DFT results

Compound & Symmetry & Case & Method & Remark & Mean density of states in a window of roughly ±0.4 eV centred on EF [states/eV per atom] \\
\hline
CRu₃Zr & Pm3̄m, #221 & - & LDA & - & 0.347 \\
corundum-type O₃Ti₂ & - & gold dopant on a titanium site (AuTi), dopant: Au, 3.57% & GFN1-xTB (tight binding) & - & 1.480 \\
Mo₃S₄Te₄V & Imm2, #44 & neutral tellurium vacancy (Vac(Te)) (next to 1 Mo and 2 V), 24-atom host supercell & HSE06 & doubtful: the cells may be in different spin or electronic states, so their differences needn't come from the stated change & 0.173 \\
Al₄La₂Pd₃Pt & P4̄m2, #115 & silicon dopant on an aluminum site (SiAl) (site 2 of 3), 1 out of 16 & r²SCAN-L & - & 0.694 \\